First-principles data

Crystal, Space group, System, Theory, Result
wurtzite AlN, P63mc, "Sr on Al's site, charge 0, spin 1/2, about Cs symmetry, nucleus: N with 3 Al at 1.90 to 1.93 Å and 1 Sr at 2.28 Å, with the most spin", HSE06, ¹⁴N isotropic hyperfine coupling constant 25.4 MHz; ¹⁴N anisotropic hyperfine constant b (A∥ = a + 2b) 36.2 MHz; ¹⁴N quadrupole coupling constant e²qQ/h 4.89 MHz; ηQ 0.03; atomic spin population (Voronoi partitioning) 0.754 electrons; atomic s spin population ρs (PAW sphere) 0.019 electrons
wurtzite GaN, P63mc, "Rh on Ga's site, charge 0, spin 1, about C3v symmetry, nucleus: N with 4 Ga at 1.94 to 1.95 Å, 4.93 Å from the atom with the most spin, mean of 6 alike", PBEsol on HSE06 geometries, ¹⁴N isotropic hyperfine coupling constant 2.47 MHz; ¹⁴N anisotropic hyperfine constant b (A∥ = a + 2b) 0.39 MHz; ¹⁴N quadrupole coupling constant e²qQ/h -0.16 MHz; atomic spin population (Voronoi partitioning) 0.015 electrons